| Crystal | Space group | Method | Remark | Result |
|---|---|---|---|---|
| tetragonal RbAgCdTe₂ | I4̄m2, No. 119 | PBEsol | doubtful | low-frequency dielectric constant 14.4 |
| Ti2FeZn3 | R-3m | PBEsol | doubtful | bulk modulus B 129 GPa |